Compound, Space group, Functional, Average volume per atom [Å^3/atom]
Zn3Hg3Se5Te, "P3m1, no. 156", PET-OMAD-S (machine-learned potential), 26.3